Computed values

[HSE06] MgCdY6Zn4 [No. 123]: DOS within ~0.4 eV of EF = 0.662 states/eV per atom